According to PBE+D3(BJ), petedunnite (CaZnSi₂O₆) [C2/c] has a computed band gap of 4.25 eV. At the PBE0 level, In₃Ga₂P₂As₃ [R3m] shows a computed band gap of 1.28 eV. At the WC level, TiNbMoSi₆ [P2] (-1.2% (001) biaxial strain) shows a computed band gap of 0.00 eV. According to mBJ, LiPt₂InF₈ [I422] has a computed band gap of 2.33 eV. According to rev-vdW-DF2, HfSSe [P3m1] (+1% (0001) biaxial strain) has a computed band gap of 0.83 eV. According to DFT (LDA), Sn₃GeO₈ [C2/m] has a computed band gap of 0.66 eV. At the GW (G₀W₀@LDA) level, Li2Be2CS [P4mm] shows a computed band gap of 2.38 eV. At the DFT-PBE level, BaPbP [P-6m2] (on the lattice of SrPbP) shows a computed band gap of 0.00 eV.